Simulation summary

Re2MoS5Te (Cm, no. 8) by rVV10 (remark: doubtful: the cell and its end members may not have kept one structure) => energy of mixing from Mo3S5Te and Re3S5Te in the Cm structure 4.951 meV/atom
ReMo2S5Te (Cm, no. 8) by HSE06+D3(BJ) (remark: doubtful: the cell and its end members may not have kept one structure) => energy of mixing from Mo3S5Te and Re3S5Te in the Cm structure 16.07 meV/atom